Simulation summary

[r²SCAN+SOC] Ta4C3Si (P63/mmc): density of states within about 0.4 eV of the Fermi level = 0.344 states/eV per atom
[PBEsol] Fe17Sc2C3 (R-3m): density of states within about 0.4 eV of the Fermi level = 1.064 states/eV per atom, spin polarisation near the Fermi level = -6.06 %, largest spin moment on one atom = 2.322 μB
[PBE] Ga6SbPSe4 (C2/m): density of states within about 0.4 eV of the Fermi level = 0.306 states/eV per atom
[LAK] Ir3Ni2Si10 (I4/mmm): density of states within about 0.4 eV of the Fermi level = 0.217 states/eV per atom
[PBE] Ta2HfSi3C6 (P3m1): density of states within about 0.4 eV of the Fermi level = 0.195 states/eV per atom
[PBEsol] Ni6Pt3Fe2Mn (Pmm2), under +4.5% shear between [001] and [100]: density of states within about 0.4 eV of the Fermi level = 0.861 states/eV per atom, spin polarisation near the Fermi level = -29.61 %, largest spin moment on one atom = 3.336 μB, energy relative to the unstrained cell = 10.64 meV/atom, shear stress = 6.273 GPa
[LDA] lautite (CuAsS): density of states within about 0.4 eV of the Fermi level = 0.103 states/eV per atom
[PW91] WReO6 (P4/mbm): density of states within about 0.4 eV of the Fermi level = 0.161 states/eV per atom
[LDA] VW3S7Se (P3m1), +2.4% equibiaxial strain in (0001): density of states within about 0.4 eV of the Fermi level = 0.224 states/eV per atom, largest spin moment on one atom = 0.056 μB, spin polarisation near the Fermi level = -17.11 %
[PBEsol] In8NAs4Sb3 (P3m1): density of states within about 0.4 eV of the Fermi level = 0.117 states/eV per atom
[r²SCAN] CrZrHfN3 (P3m1), uniaxially strained by +1.5% along [1-100], zero transverse strain: density of states within about 0.4 eV of the Fermi level = 0.275 states/eV per atom, largest spin moment on one atom = 2.333 μB
[PBE] cubic perovskite FeBaO3, FM: density of states within about 0.4 eV of the Fermi level = 0.263 states/eV per atom, spin polarisation near the Fermi level = -19.11 %, largest spin moment on one atom = 2.938 μB
[LDA] Si3C2Ge (Cm), -2.4% biaxial strain in the (001) plane (remark: doubtful): density of states within about 0.4 eV of the Fermi level = 0.149 states/eV per atom
[rSCAN] ZrSi (Cmmm), Cmmm starting structure: density of states within about 0.4 eV of the Fermi level = 0.463 states/eV per atom
[PBEsol] ordered Zr0.25Hf0.75Si (Cmc21): density of states within about 0.4 eV of the Fermi level = 0.282 states/eV per atom
[GFN1-xTB (tight binding)] SnGe10Si (Pm), under +0.75% shear between [001] and [010]: density of states within about 0.4 eV of the Fermi level = 0.076 states/eV per atom, energy relative to the unstrained cell = 0.131 meV/atom, shear stress = 0.224 GPa
[PBEsol] ReMo2TiS8 (P3m1) (remark: doubtful): density of states within about 0.4 eV of the Fermi level = 0.307 states/eV per atom, spin polarisation near the Fermi level = 9.86 %
[r²SCAN] Pd8Ge3Si (P-6m2): density of states within about 0.4 eV of the Fermi level = 0.423 states/eV per atom
[r²SCAN] PbGe5C2 (P3m1), at 1 GPa: density of states within about 0.4 eV of the Fermi level = 0.169 states/eV per atom
[PBE] Mn2AuSi (P4/mmm): density of states within about 0.4 eV of the Fermi level = 0.673 states/eV per atom, largest spin moment on one atom = 2.407 μB
[PBE] Ti2Ta2VZrC6 (P3m1), -1% equibiaxial strain in (0001): density of states within about 0.4 eV of the Fermi level = 0.307 states/eV per atom
[optB88-vdW] Co3Ni2Si10 (R-3m), -3% uniaxial strain along [1-100]: density of states within about 0.4 eV of the Fermi level = 0.235 states/eV per atom
[PBEsol] LiVSSe (Cm): density of states within about 0.4 eV of the Fermi level = 0.615 states/eV per atom, largest spin moment on one atom = 1.351 μB
[LDA] Ru2Hf2AsP (P-6), under biaxial strain of +2% in the (0001) plane, other dimensions fixed: density of states within about 0.4 eV of the Fermi level = 0.546 states/eV per atom, energy relative to the unstrained cell = 18.67 meV/atom, mean in-plane stress, positive in tension = 9.711 GPa
[LDA] CuBaF4 (Cmc21), [001] axis strained uniaxially by -1% (remark: doubtful): density of states within about 0.4 eV of the Fermi level = 0.304 states/eV per atom, energy relative to the unstrained cell = 0.308 meV/atom, uniaxial stress, positive in tension = -0.927 GPa
[SCAN] Hf3Ti2Zr2Si5 (C2): density of states within about 0.4 eV of the Fermi level = 0.641 states/eV per atom
[PBE] Fe (I4/mmm), under biaxial strain of -1.5% in the (001) plane, other dimensions fixed: density of states within about 0.4 eV of the Fermi level = 1.191 states/eV per atom, largest spin moment on one atom = 1.527 μB, energy relative to the unstrained cell = 9.539 meV/atom, mean in-plane stress, positive in tension = -9.239 GPa; vs measured: unstrained Fe (γ (fcc), Fm-3m): ordered moment 0.7 μB (for Fe, approximate, metastable γ-Fe at low temperature)
[PBE] Al11Ni2TaTi2 (P4mm): density of states within about 0.4 eV of the Fermi level = 0.406 states/eV per atom
[PBEsol] Ni4Co3Ge4 (P3m1), -1% equibiaxial strain in (11-20): density of states within about 0.4 eV of the Fermi level = 0.826 states/eV per atom, energy relative to the unstrained cell = 2.131 meV/atom, mean in-plane stress, positive in tension = -2.959 GPa
[WC] Ta3TiSi8 (C222), +2.4% uniaxial strain along [010]: density of states within about 0.4 eV of the Fermi level = 0.315 states/eV per atom, energy relative to the unstrained cell = 7.729 meV/atom, uniaxial stress, positive in tension = 7.198 GPa
[PBE] ordered Hf0.2Ti0.8Se2 (P-3m1), +1.6% equibiaxial strain in (0001) (remark: doubtful: the average over energy may be far from the value at the Fermi level itself, and can even change the other way): density of states within about 0.4 eV of the Fermi level = 0.292 states/eV per atom
[PBEsol] Sn4SSeTe6 (P3m1), fixed Mo4SSeTe6 cell: density of states within about 0.4 eV of the Fermi level = 0.596 states/eV per atom